Bi$_2$SbSe$_5$ (space group C2/m)
functional: r2SCAN meta-GGA
theoretical density: 6.07 g/cc
energy relative to the most stable decomposition products: 13 meV atom⁻¹
cohesion energy: 2.81 eV/atom

VCoPd (space group I4mm), no spin
functional: r2SCAN meta-GGA
theoretical density: 9.39 g/cc
cohesion energy: 4.54 eV/atom
density of states at the Fermi energy: 0.611 per eV per atom

In$_3$B$_4$ (space group C2/m)
functional: r2SCAN meta-GGA
theoretical density: 5.56 g/cc
cohesion energy: 4.51 eV/atom
density of states at the Fermi energy: 0.07 per eV per atom

Lu2CuMnO5 (space group P-6m2)
functional: r2SCAN+U
theoretical density: 7.70 g/cc
energy relative to the most stable decomposition products: 88 meV atom⁻¹